DFT results

AgZnTe2 [Cm] | BEEF-vdW | electronic density of states near the Fermi level (within about 0.4 eV) 0.499 states/eV per atom
PdCu15 [P-6m2] | HSE12s | electronic density of states near the Fermi level (within about 0.4 eV) 0.242 states/eV per atom
TiWNi2Si2 [P2_1/m], at 10 GPa | vdW-DF3-opt2 | electronic density of states near the Fermi level (within about 0.4 eV) 0.605 states/eV per atom
W3Si5C8 [P3m1] | DFT-PBEsol | electronic density of states near the Fermi level (within about 0.4 eV) 0.324 states/eV per atom
Na2CoSe2 [Ibam], spins up-up-down | DFT-PBEsol | electronic density of states near the Fermi level (within about 0.4 eV) 0.664 states/eV per atom | DOS spin polarization near E_F -15.08 % | maximum local spin moment 2.032 Bohr magnetons | energy relative to the state initialized with parallel spins -17.41 meV per Co atom
Sr2PtAuZn12 [I4/mmm] | r²SCAN+SOC | electronic density of states near the Fermi level (within about 0.4 eV) 0.422 states/eV per atom
Pd8Pb2Bi [C2/m] | optB88-vdW | electronic density of states near the Fermi level (within about 0.4 eV) 0.517 states/eV per atom
Pt3Rh2Al [Cmmm] | DFT-HSE06 | electronic density of states near the Fermi level (within about 0.4 eV) 0.790 states/eV per atom
Ag2AuCu5 [Immm] | DFT-r2SCAN | electronic density of states near the Fermi level (within about 0.4 eV) 0.258 states/eV per atom | energy relative to the Cmmm ordering -9.948 meV per atom
Cu6SnO8 [Fm-3m] | r²SCAN+D3(BJ) | electronic density of states near the Fermi level (within about 0.4 eV) 0.430 states/eV per atom
PdNi [Cmcm], no spin | mBEEF | electronic density of states near the Fermi level (within about 0.4 eV) 2.056 states/eV per atom
Ce3Pt4Ge2Si2 [Immm], at 3 GPa | DFT-PBEsol | electronic density of states near the Fermi level (within about 0.4 eV) 2.426 states/eV per atom | DOS spin polarization near E_F 9.65 % | maximum local spin moment 0.259 Bohr magnetons
CuCr5Se8 [F-43m] | MVS | electronic density of states near the Fermi level (within about 0.4 eV) 0.281 states/eV per atom | DOS spin polarization near E_F 95.20 % | maximum local spin moment 3.557 Bohr magnetons
HfZrTa4Mo2C6 [Pm], +1.5% biaxial strain in the (010) plane, other dimensions held | DFT-HSE06 | electronic density of states near the Fermi level (within about 0.4 eV) 0.178 states/eV per atom | ΔE vs. the undeformed cell 11.74 meV per atom | ⟨σ_∥⟩ (tension positive) 9.872 GPa
Ti3B2O [Immm] | r²SCAN+D3(BJ)-ATM | electronic density of states near the Fermi level (within about 0.4 eV) 0.222 states/eV per atom | energy relative to the C2/m ordering -24.12 meV per atom
Ni5Cu2Al7 [Cmmm] | DFT-r2SCAN | electronic density of states near the Fermi level (within about 0.4 eV) 0.305 states/eV per atom
FePbTeO6 [P312] | DFT-PBEsol | electronic density of states near the Fermi level (within about 0.4 eV) 0.346 states/eV per atom | DOS spin polarization near E_F -97.88 % | maximum local spin moment 1.647 Bohr magnetons
CaLa3Pt2Si2 [Pm] | DFT-HSE06 | electronic density of states near the Fermi level (within about 0.4 eV) 0.568 states/eV per atom
Ti4CoAg8Al3 [P4/mmm], at 8 GPa | r²SCAN+rVV10 | electronic density of states near the Fermi level (within about 0.4 eV) 0.518 states/eV per atom | DOS spin polarization near E_F 7.05 % | maximum local spin moment 1.942 Bohr magnetons
ZrTi2SnS8 [P2] | DFT (LDA) | electronic density of states near the Fermi level (within about 0.4 eV) 0.189 states/eV per atom
LaCoAl4 [Cmcm] | DFT-PBEsol | electronic density of states near the Fermi level (within about 0.4 eV) 0.451 states/eV per atom
Ir6LiAl5 [Cmmm], +1% uniaxial strain along [001] | DFT (LDA) | electronic density of states near the Fermi level (within about 0.4 eV) 0.208 states/eV per atom
MgTi2O4 spinel [Fd-3m], -1.2% biaxial strain in the (111) plane | DFT-PBEsol | electronic density of states near the Fermi level (within about 0.4 eV) 0.568 states/eV per atom | ΔE vs. the undeformed cell 2.810 meV per atom | ⟨σ_∥⟩ (tension positive) -3.326 GPa
Pd5In2 [Cccm] | r²SCAN-L | electronic density of states near the Fermi level (within about 0.4 eV) 0.361 states/eV per atom